crystal	symmetry	case	theory	remark	result
otherwise H-covered 3C-SiC(001)-2×1	-	reaction C2H4(g) → C2H4* (addition to dangling bonds; one C atom bonds to the bare site) at a bare Si atom, a neighbouring Si bears H, 1.52 nm² cell	transition-state theory on HSE06-D3(BJ)//r2SCAN+rVV10	r2SCAN+rVV10 missed its lab check on barriers	log₁₀ of the rate of crossing the barrier from the gas, per free site, in s⁻¹, at p = 1 Torr and T = 1100 °C 3.4; log₁₀ of the rate of crossing the barrier from the gas, per free site, in s⁻¹, at p = 1 Torr and T = 1350 °C 3.5; log₁₀ of the rate of crossing the barrier from the gas, per free site, in s⁻¹, at p = 1 Torr and T = 1600 °C 3.5
bare monoclinic HfO2(001)	-	ordered monolayer of the sulfonic acid C6H6O3S (R-SO3H → RSO3* + H*, R = phenyl, H* on a surface anion), 3.79 molecules per nm², 2 per cell	BEEF-vdW on rev-vdW-DF2 geometries	this kind of calculation missed its lab check; such changes were mostly too negative; the surface may rebuild to a lower form	work function change upon coating (vacuum level shift, no band bending) -1.77 eV
cubic SrTiO3 (Pm-3m) with F on 1.23% of the O sites (6.2×10²⁰ cm⁻³)	-	periodic array of neutral dopants, at the undoped r2SCAN lattice, no spin-orbit coupling	r²SCAN	not checked against measurements; forms that distort the whole host were lower	Fermi level relative to the conduction band minimum in the rigid-band model of the undoped host with the same number of electrons 0.112 eV; Fermi-level DOS of the undoped crystal in the rigid-band approximation (RBA) at the same electron density n 9.3e+21 per eV per cm³
bixbyite indium oxide	-	Mo(In)-Al(In) pair, charge +2, spin 1/2, on the In site with 6 O at a mean 2.18 Å and the In site with 6 O at a mean 2.19 Å, about C1 symmetry, nucleus: In with 6 O at 2.12 to 2.38 Å, 3.35 Å from the atom with the most spin	r2SCAN on HSE06 geometries	rough, as it's sensitive to the k-mesh; the isotropic part lacks core polarization	Fermi contact hyperfine parameter a of ¹¹⁵In 43.8 MHz; anisotropic ¹¹⁵In hyperfine interaction constant b (A∥ = a + 2b) 0.46 MHz
amorphous In-Ga-Zn oxide (In:Ga:Zn = 1:4:1)	-	Ga atom (with a share of the trapped electrons; neighbours O at 1.86, 1.87 and 2.03 Å; nearest metal Ga at 2.60 Å; 2.44 Å from the defect) at interstitial H (charge -1; as a hydroxyl; nearest metals Ga at 2.4 Å, Ga at 2.4 Å, Ga at 2.5 Å, In at 2.6 Å and Ga at 2.8 Å)	r²SCAN	a learned potential made the glass; metals trap two of the electrons, and in HSE06 such forms are almost never as stable as charge +1; includes a lasting rearrangement of the glass	n_s(defect) − n_s(no defect) within the same atom's sphere 0.10
vacant O site near the junction of HfSiO₄ with the (001) surface of Si	-	interface 1: HfSiO₄ on upper Si(001) face, distance into amorphous HfSiO₄: 0.8 Å, nearest neighbors of site: 2 Si	HSE	one site in one model; a nearby site is lower; a lower state of another sort isn't counted; a lower structure may be missing; this method missed its lab check	effective correlation energy U (negative for negative-U behavior), charge state +1 -0.58 eV
c-boron nitride	-	Bᵢ, charge +3, Td symmetry, atom: the defect's B, with 4 N and 6 B as neighbours	r²SCAN	-	highest single-atom vibrational wavenumber with all other atoms frozen 811 cm⁻¹; Einstein wavenumber along the intermediate principal axis (all other atoms fixed) 805 cm⁻¹; lowest principal Einstein frequency of the atom with the rest of the lattice held fixed 799 cm⁻¹
HfC (hafnium carbide)	No. 225	under (001)[110] shear, all other stress components relaxed	r²SCAN	-	shortest Hf–C bond length at peak stress among bonds present in the unstrained crystal 2.3 Å; max. Hf-C interatomic distance at max. stress (zero-strain neighbor list) 2.45 Å
rutile SnO2	P42/mnm	N on O's site next to Zn on Sn's site, charge +2, spin 1/2, about C1 symmetry, nucleus: Sn with 6 O at 2.03 to 2.30 Å, 3.34 Å from the atom with the most spin	r2SCAN on HSE06 geometries	-	site spin magnetisation (Voronoi-cell integration) 0.002 electrons
gallium zinc oxide (amorphous, 1 Ga per 2 Zn)	-	Zn atom (bonded to 4 O; 3.21 Å from the defect) at an O vacancy holding one H (charge -1; as H on metal; the missing O was bonded to 1 Ga and 3 Zn; nearest metals Zn at 1.8 Å, Zn at 1.9 Å, Zn at 1.9 Å, Ga at 2.3 Å and Zn at 3.2 Å)	LAK on r2SCAN geometries	such values missed their lab check; a learned potential made the glass; metals trap two of the electrons, and in HSE06 such forms are almost never as stable as charge +1	⁶⁷Zn quadrupole coupling constant (C_Q) -30.7 MHz
H₃O⁺-assisted aqueous reaction of HF with the low-k SiOCH model cluster Si(CH₃)₂(OH)-OSiH₃ that breaks the Si–O bond	-	direct mechanism with no adduct intermediate, 3 additional explicit waters, preformed etchant complex at 1 mol/L	ωB97M-V/SMD//B3LYP-D4	this method missed its lab check	Gibbs free energy of association of the separated reactants into the reactant complex at 25 °C 21.2 kJ/mol; ΔG(TS) vs. isolated reactants at 25 °C (Si–F formation, Si–O scission, 2 H transfers) 81.5 kJ/mol
rock-salt lead selenide	No. 225	Clᵢ	r2SCAN+rVV10	-	Bader charge of the Cl atom in charge state -1 -0.68 e
hexagonal lanthanum oxide	-	Hᵢ-Al(La) pair, charge 0, spin 1/2, about C1 symmetry, nucleus: H with 1 O at 0.98 Å and 3 La at 2.69 to 2.92 Å, part of the defect, 2.69 Å from the atom with the most spin	HSE	this charge is never the stable one; the cell is far too small for this state	¹H HFC A_xx (principal value of smallest magnitude) -0.28 MHz; intermediate-magnitude principal value of the ¹H hyperfine tensor -0.87 MHz; ¹H principal hyperfine coupling constant (largest in magnitude) 1.84 MHz
single added Co atom in borophosphosilicate glass of composition B:P:Si = 3:2:14	-	charge state +1, averaged over cells	PBEsol on r2SCAN geometries	not checked against measurements; the glass is a bond-switching model	diffusion barrier for 10 Å of travel starting at the global-minimum site 1.58 eV
F-Si(100) surface (2×1, 1 F on each dimer atom)	-	etch step (*Si)2SnF2 → the surface without it + SnF2(g) (SnF2 leaving; once the site has reacted with 1 F2; Sn in place of the reacting Si atom), A_cell = 1.18 nm²	rev-vdW-DF2//r2SCAN+rVV10	r2SCAN+rVV10 missed its lab check on barriers; a higher saddle may lie on the way; the saddle covers only a later part of the step; the saddle may be that of another motion	kinetic barrier 0.76 eV; overall activation energy (maximum energy rise from any state to any later state, desorption included) 1.52 eV
(110) CuCl surface	-	reaction Cu* + Cl* + DME(g) → Cu vacancy + CuCl(DME)(g) (DME = 1,2-dimethoxyethane) at a top Cu atom (originally bonded to 3 Cl), 1.60 nm² slab cell	RPBE//r2SCAN+rVV10	not checked against measurements; the whole slab distorted, so it may not be the real surface	overall ΔE per removed atom 0.60 eV
a-InGaZnO (In:Ga:Zn = 4:1:1)	-	In atom (neighbours O at 2.07, 2.11, 2.22, 2.22, 2.26 and 2.30 Å; nearest metal Ga at 3.06 Å; 2.69 Å from the defect) at interstitial H (charge +1; as a hydroxyl; nearest metals In at 2.4 Å, In at 2.6 Å, In at 2.7 Å, Ga at 2.8 Å and Ga at 2.8 Å)	r2SCAN ΔSCF	not checked against measurements; a learned potential made the glass; includes a lasting rearrangement of the glass; without the cell's charged background, about 0.2 eV higher per unit of positive charge	indium 3d core-level binding energy minus its mean value in the film without defects 0.23 eV
bare InP(110)	-	band of the rock of CH3 bonded to Si (the highest in wavenumber of 4 such; one mode per cell) at the reacting site after the step SiMe3(NMe2) → SiMe3* + NMe2*, 1.5 nm² cell	GGA-PBEsol	not checked against measurements; the product may have lower forms; rough, from few k-points	in-plane infrared intensity I_x + I_y per cell 78 km/mol
Rh(COD)(Cp)(ads) + O(ads) → Rh(cyclo[CH₂CH₂CHCHCH₂CHCHCH])(Cp)(ads) + OH(ads) on Rh(100)	-	cod: 1,5-cyclooctadiene	optB88-vdW//rev-vdW-DF2	this method puts whole depositions too far uphill; an adsorbate's ring lies on the surface, and has nearly left its metal	ΔE_rxn (species adsorbed separately) -1.63 eV
gallium interstitial near the heterointerface of an amorphous Al₂O₃ film on amorphous InGa₃Zn₂O₈	-	6.8 Å into the amorphous InGa3Zn2O8 from interface 1, bonded to 4 O at charge +3, bonded to 1 In + 3 O at charge +1	TASK	one site in one model; a metastable level in HSE06; includes a wider rearrangement of the stack; not converged with the cell's size; the same calculation in HSE06 missed its lab check	E_t − E_v (+2/+1), a-InGa₃Zn₂O₈ 1.24 eV
As vacancy near the interface of Al₂O₃ on As-terminated GaAs(001)	-	6.5 Å into the GaAs from interface 1, the upper As-terminated (001) face of GaAs against Al2O3, at a site bonded to 4 Ga	TASK	one site in one model; not converged with the cell's size; the same calculation in HSE06 missed its lab check	E(+1/-1) − E_V, with E_V of GaAs 0.63 eV
β-silicon nitride	-	Si(N)-Ge(Si) pair, charge +2, spin 1/2, on the N site with 3 Si at a mean 1.74 Å, about Cs symmetry, nucleus: N with 3 Si at 1.72 to 1.74 Å, 3.99 Å from the atom with the most spin, mean of 2 alike	r2SCAN on HSE06 geometries	-	C_Q(¹⁴N) -2.25 MHz; site spin magnetisation (Voronoi-cell integration) 0.009 electrons
Hf₀.₅Zr₀.₅O₂(001) thin-film capacitor (polar Pca21 phase, NiO₂-terminated LaNiO₃(001) electrodes, short-circuited)	-	8 cation planes thick, ordered alloy, cubic perovskite LaNiO3 strained to fit the film, abrupt single-domain model, polarization counted from cubic fluorite	self-consistent HSE06 on r2SCAN+rVV10 geometries	the same calculation in HSE06 missed its lab check; the electrode is strained by up to 6.2%; an electrode reconstructed; a band edge is near the Fermi level in r2SCAN+rVV10, so carriers may spill into the film; a hybrid is unreliable in the metal	electron barrier height for polarization directed away from the interface 5.15 eV; n-type SBH (polarization into the interface) 4.89 eV; E_F − E_V at the interface that the polarisation points away from 0.61 eV; Φ_p (P pointing toward the interface) 0.88 eV
diamond-cubic Ge	Fd-3m	Cd on Ge's site, at the measured lattice, charge -1, spin 1/2, about Cs symmetry, nucleus: Ge with 3 Ge at 2.42 to 2.43 Å and 1 Cd at 2.58 Å, with the most spin	DD-PBE0 on HSE06 geometries	probably depends on the cell's size; sensitive to the k-mesh; the isotropic part lacks core polarization	isotropic ⁷³Ge hyperfine constant -21.2 MHz; ⁷³Ge axial hyperfine parameter b (defined by A∥ = a + 2b) -8.74 MHz
a-InGaZnO (In:Ga:Zn = 1:2:1)	-	O atom (bonded to 1 In, 1 Ga and 1 Zn; 2.84 Å from the defect) at an O vacancy holding one H (charge -1; as H on metal; the missing O was bonded to 1 In, 1 Ga and 1 Zn; nearest metals Zn at 1.7 Å, Ga at 1.9 Å, In at 2.6 Å, Ga at 3.0 Å and Ga at 3.4 Å)	r²SCAN	such values missed their lab check; a learned potential made the glass; it may ionize in a larger cell; metals trap two of the electrons, and in HSE06 such forms are almost never as stable as charge +1	¹⁷O C_Q 5.78 MHz; asymmetry η_Q of the quadrupole coupling tensor 0.26
a-InGaZnO (In:Ga:Zn = 1:3:6)	-	Zn atom (with a share of the trapped electrons; neighbours O at 1.91, 2.00 and 2.12 Å; nearest metal Zn at 2.48 Å; 3.45 Å from the defect) at interstitial H (charge -1; as a hydroxyl; nearest metals Zn at 2.4 Å, Ga at 2.4 Å, Zn at 2.5 Å, Zn at 2.6 Å and Ga at 2.6 Å)	HSE06 ΔSCF on r2SCAN geometries	not checked against measurements; a learned potential made the glass; metals trap two of the electrons, and in HSE06 such forms are almost never as stable as charge +1; includes a lasting rearrangement of the glass; without the cell's charged background, about 0.2 eV higher per unit of positive charge	zinc 2p core-level binding energy minus its mean value in the film without defects 0.15 eV
AlN(0001) with three OH and one H₂O per four outermost Al atoms, one on each	-	N atom (in C2H8N, which has no bond to the surface; bonded to 2 H and 2 C; donating 2 H bonds to O) of reacted HNMe2 (turned into C2H8N (with H from the slab, with no bond to the surface)), adsorbed at a surface density of 1.00 × 10¹⁴ per cm²	PBEsol ΔSCF on r2SCAN+rVV10 geometries	its lab check passed, but had no case like this; the slab has an unscreened polarization field; the surface is metastable, as it has a lower form; the slab's own field lowers the top's lines by roughly 0.55 eV against the substrate's; other products may be lower	E_B(N 1s) (adsorbate-free surface E_vac = 0, calibrated to one experimental line) 406.32 eV; E_B(N 1s) − E_B(substrate N 1s) 4.42 eV
sulfur adatom on free-standing single-layer 1T-HfS₂	-	-	dielectric-dependent range-separated hybrid r2SCAN	one charge is never the lowest in HSE06 (negative U); such values missed their lab check	(0/-) acceptor level above the valence band 2.74 eV; (0/-) acceptor level below the conduction band 0.32 eV; (-/2-) double acceptor level above the valence band 2.31 eV; (-/2-) double acceptor level below the conduction band 0.75 eV
Zn2SnO4	P4122	interstitial Mo	DD-RSH-CAM	this charge state isn't settled	d_min(Mo–O), q = +6 1.76 Å; d_min(Mo–O), q = +5 1.88 Å
gaseous HfCpBr	-	name: bromo(cyclopentadienyl)hafnium	G0W0@ωB97X-D3(BJ)//ωB97X-D3(BJ)	not checked against measurements; a ground state's spin is unsure; spin-contaminated	ionization energy of occupied level 7, counted from the highest, degenerate levels grouped 14.4 eV; ionization energy of occupied level 8, counted from the highest, degenerate levels grouped 18.1 eV; ionization energy of occupied level 9, counted from the highest, degenerate levels grouped 18.6 eV; ionization energy of occupied level 10, counted from the highest, degenerate levels grouped 22.9 eV; ionization energy of occupied level 11, counted from the highest, degenerate levels grouped 23.1 eV; ionization energy of occupied level 12, counted from the highest, degenerate levels grouped 27.6 eV
a-InGaZnO (In:Ga:Zn = 1:3:2)	-	Zn atom (bonded to 4 O at 1.91 to 2.17 Å), undefected host, quenched structure no. 8	HSE06 on r2SCAN geometries	such values missed their lab check; a learned potential made the glass	⁶⁷Zn quadrupole coupling constant (C_Q) -26.1 MHz
monoclinic zirconia	No. 14	V(O)-Sr(Zr) pair, most stable configuration of each charge state	HSE	not checked against measurements	trace of the relaxation volume tensor for q = -1, E_F at the VBM 7.8 Å³; ΔV_rel (q = -1, E_F = E_C) 8.3 Å³